Simulation summary

crystal; space group; system; theory; remark; result
HfN; Fm-3m; in tension along [111], other stresses relaxed; DFT (PBEsol); "not checked against measurements; in r2SCAN an instability sets in before the peak"; ε_eng at peak tensile stress 42.5 %
Ni2Al3; P-3m1; unsupported 0.2-nm-thick nanosheet with (11-20) faces, made, 1 atomic layer; r2SCAN meta-GGA; this method missed its lab check on elements' work functions; workfunction ϕ 4.65 eV
reaction SiH3CH3* → SiH2CH3* + H* on Si-terminated tetragonal MoSi2(112) precovered with 3.6 (Cp) per nm²; -; 1.65 nm² cell; harmonic transition-state theory on optB88-vdW//rev-vdW-DF2; "the same calculation in rev-vdW-DF2 missed its lab check on clean surfaces' barriers; the layer rearranges into a higher form than its reference, and a lower one may exist; the search may have missed a lower arrangement of the layer"; "log10 of the rate constant of the forward reaction in s⁻¹ at 200 °C -0.5; log10 of the rate constant of the forward reaction in s⁻¹ at 300 °C 1.6; log10 of the rate constant of the forward reaction in s⁻¹ at 400 °C 3.0; log10 of the reverse rate constant in s⁻¹ at 300 °C, per site at unit coverages 4.6; log10 γ (reaction probability per gas-phase collision with the surface, no blocking by the layer, 300 °C) -10.4"
SiF3 + GeH3F abstraction channel of the gas-phase SiF4 + GeH3 reaction; -; -; ωB97M-V//ωB97X-D3(BJ); -; "enthalpy of reaction at 298 K 156.6 kJ/mol; Gibbs free energy of reaction at 100 °C and 1 bar 148.6 kJ/mol; Gibbs free energy of reaction at 200 °C and 1 bar 146.5 kJ/mol; Gibbs free energy of reaction at 300 °C and 1 bar 144.5 kJ/mol; Gibbs free energy of reaction at 400 °C and 1 bar 142.5 kJ/mol"
HF-covered rutile GeO2(110) (3.7 HF/nm², initially bare); -; removal of one surface atom as H2O(g), 1.07 nm² cell; rev-vdW-DF2//r2SCAN+rVV10; "not checked against measurements; an upper bound; sensitive to the slab's thickness"; ΔE_removal at the most favorable site found, with any ligands drawn from the surface 3.07 eV
wurtzite AlN alloyed with Li and Hf at 2.08% and 4.17% of the cation sites, respectively; -; stress-free, one quasi-random Al45Hf2LiN48 cell, uniform polarization reversal through the layered hexagonal structure; r2SCAN+rVV10; "this method missed its lab check; real films switch at far lower fields"; "intrinsic coercive field for forward switching, from the steepest slope of the energy path 25.5 MV/cm; Ec,int from the path's maximum slope, backward direction 25.4 MV/cm"
GaSb; -; Ga vacancy complexed with interstitial H (V_Ga–H_i), charge -2, C3v symmetry; PBEsol at r2SCAN's lattice; -; H-Sb bond distance at the defect in the 64-site cell with one k-point 1.742 Å
InAs; -; interstitial Mg (Mg_i), charge +2; r2SCAN meta-GGA; -; "distance between Mg and its 4 nearest As neighbours 2.65 Å; distance between Mg and its 6 nearest In neighbours 3.21 Å"
C-type La2O3; -; interstitial Ar (Ar_i), with the pure elements as reservoirs; HSE06 hybrid DFT; "a lower state may be missing; not checked against measurements"; "defect formation energy at mid-gap 3.02 eV; most stable charge state with the Fermi level at midgap 0.00 e; energy of formation for net charge 0 with the electron chemical potential at the VBM 3.02 eV; energy of formation for net charge -1 with the electron chemical potential at the VBM 7.57 eV"
reaction [Pd(HSO4)(H2O)3]⁺(aq) ⇌ [Pd(SO4)(H2O)3](aq) + H⁺(aq); -; ligand, in any protonation state: sulfate; ωB97M-V/SMD//B3LYP-D4 with 12 explicit outer waters; "this method missed its lab check; the method's mean absolute error on like measurements is 1.6 log units; a species often fell apart among outer waters"; "negative base-10 logarithm of the acid dissociation constant at 25 °C -6.2; standard-state reaction Gibbs free energy (25 °C) -35.5 kJ/mol"
pristine Mo(110) slab; -; "band of the Al-C stretch of CH3 bonded to Al and Mo (mixed with the Mo-C stretch of CH3 bonded to Al and Mo; one mode per cell) at the reacting site after the step AlMe3 → AlMe2* + Me*, 1.1 nm² cell"; r2SCAN+rVV10; the product may have lower forms; "avg. bond length (stretching bonds) 2.097 Å; interatomic force constant along the bond axis, from the Cartesian Hessian 4.7 eV/Å²"
transition state of the gas-phase ligand exchange Cu(dmap)2 + Zn(C2H5)2 → Cu(C2H5)(dmap) + Zn(C2H5)(dmap); -; "doublet path; dmap: 1-dimethylamino-2-propoxide"; ωB97X-D3(BJ); -; "length of the breaking Cu–O bond 1.94 Å; Mayer bond order of the breaking Cu–O bond 0.86; length of the breaking Zn–C bond 2.13 Å; Mayer bond order of the breaking Zn–C bond 0.54; forming Cu–C bond length 2.26 Å; Mayer bond order between the bond-forming Cu and C atoms 0.49"
LaCl3(10-10); -; reaction La(HCOO)2* + Cl* → La vacancy + LaCl(HCOO)2(g) at a top La atom (originally bonded to 8 Cl), 1.96 nm² cell; HSE06-D3(BJ)//r2SCAN+rVV10; not checked against measurements; energy to desorb the etch product 5.08 eV
amorphous indium-zinc oxide (1:1 In:Zn); -; "In atom (bonded to 5 O; 3.12 Å from the defect) at interstitial H (charge +1; as a hydroxyl; nearest metals Zn at 2.3 Å, Zn at 2.3 Å, Zn at 2.6 Å, In at 2.6 Å and In at 2.8 Å)"; LAK on r2SCAN geometries; "such values missed their lab check, which had only other elements; a learned potential made the glass"; C_Q (e²qQ/h) of ¹¹⁵In 280 MHz
(0001) face of wurtzite-structure ZnO after hydroxylation, carrying 5.6 OH bridges per nm²; -; "surface O atom (bonded to Zn, and to Si of the adsorbate; accepting an H bond from O; 0.6 Å above the adsorbate-free surface's top heavy atom) beside reacted SiH2I2 (split into SiH2 (on O) and 2 × I (on Zn)), coverage 0.92 per nm²"; HSE06 ΔSCF on r2SCAN+rVV10 geometries; "its lab check passed, but had no case like this; the slab has an unscreened polarization field; the slab's own field lowers the top's lines by roughly 0.2 eV against the substrate's; other products may be lower"; "BE(O 1s) relative to E_vac of the surface prior to adsorption (single-line experimental calibration) 533.61 eV; O 1s CLS relative to the substrate component 0.49 eV"
gas-phase dissociation ZrCl3(dmae) → ZrCl2(dmae) + Cl; -; dmae: 2-dimethylaminoethoxo; ωB97M-V//ωB97X-D3(BJ); not checked against measurements; bond strength (BDE, 0 K) 4.94 eV
a Si vacancy near the interface of SiO2 on Si0.5Ge0.5(001) strained to Si; -; 0.9 Å into the Si0.5Ge0.5 from interface 1, at a site bonded to 1 Ge + 2 O + 1 Si, Fermi level at the VBM of Si0.5Ge0.5, against Si; HISS; "one site in one model; the defect moves or rebonds away from this site; not checked against measurements"; formation energy for a defect charge of -1 1.91 eV
clean (100)-oriented TiN surface; -; "surface Ti atom (bonded to 5 N, and to O of the adsorbate; 0.1 Å above the adsorbate-free surface's top heavy atom) beside intact adsorbed SOCl2, coverage 0.86 per nm²"; r2SCAN on r2SCAN+rVV10 geometries; "partly dissociated, with a bond stretched by over 18%; at best metastable, as a reacted form is lower"; "atoms-in-molecules (AIM) charge on Ti in the ground state 1.97 e; atoms-in-molecules (AIM) charge on Ti with the core vacancy present and its charge counted 1.60 e"
diamond-cubic Ge; Fd-3m; As on Ge's site next to interstitial F, at the measured lattice, charge 0, C3v symmetry, atom: the defect's F, with 4 Ge as neighbours; r2SCAN meta-GGA; the cell may be too small; "highest single-atom vibrational wavenumber with all other atoms frozen 311 cm⁻¹; second-highest vibrational wavenumber from the single-atom partial Hessian (all other atoms frozen) 226 cm⁻¹; Einstein wavenumber along the softest principal axis (all other atoms fixed) 225 cm⁻¹"
amorphous Ga2O3; -; O atom (neighbours Ga at 1.91 Å (which has 5 O), Ga at 1.93 Å (5 O), Ga at 1.94 Å (5 O)), defect-free, quenched sample 5, 1 eV broadening, energy scale calibrated to ZnO's measured peak; r2SCAN with half a core hole; "such values missed their lab check; a learned potential made the glass"; "O K-edge onset energy (σ = 0.25 Mb) 532.55 eV; O K-edge absorption centroid position in the 528–548 eV window 539.48 eV; location of the 1st of 5 maxima in the O K-edge absorption cross-section 535.2 eV; O K-edge absorption peak energy (2nd of 5 peaks) 536.7 eV; energy of the 3rd of 5 peaks in the O K-edge XAS spectrum 540.0 eV; location of the 4th of 5 maxima in the O K-edge absorption cross-section 543.0 eV"
non-crystalline In–Ga–Zn oxide with [In]:[Ga]:[Zn] = 2:3:1; -; "O atom (bonded to 3 In and 1 Ga; 2.73 Å from the defect) at interstitial H (charge +1; as a hydroxyl; nearest metals In at 2.5 Å, In at 2.6 Å, In at 2.8 Å, In at 2.9 Å and Ga at 3.1 Å)"; HSE06 on r2SCAN geometries; "such values missed their lab check; a learned potential made the glass"; ¹⁷O QCC (C_Q) 2.77 MHz
phosphorus at the coincidence-lattice interface of copper (111) with the titanium-terminated (111) face of TiN; -; one solute atom per 0.66 nm², matched at 4:3 surface cells, rotated by 30°, TiN strained by -2.4% and -2.4%; r2SCAN meta-GGA; "not checked against measurements; an idealized interface, with no sites tried inside the TiN; the conductor would break within itself first"; E_seg,FS (solute, bulk Cu substitutional site to Cu fracture surface, negative if bound) -1.01 eV
HfZrO4; Pc; N substitutional on O complexed with an Y substitutional on Zr (N_O–Y_Zr), polar orthorhombic phase, Hf and Zr in alternate (001) planes, charge +3, at a 3-fold site of O, C1 symmetry, local vibrational mode: the highest of 2, mainly a stretch of O-N; r2SCAN meta-GGA; its lab check passed, but had no case like this; "ν_harm 1137 cm⁻¹; harmonic frequency ω with nitrogen-15 substituted for the defect's nitrogen-14 atom 1116 cm⁻¹; harmonic LVM frequency with one ¹⁶O located 1.34 Å from the defect N replaced by ¹⁸O 1116 cm⁻¹"
zinc-blende GaAs; F-43m; B on As's site, charge -2, Td symmetry, local vibrational mode: the only one, 3-fold degenerate; RPBE at r2SCAN's lattice; -; harmonic mode frequency ω (64-site supercell, Brillouin zone sampled at one point) 590 cm⁻¹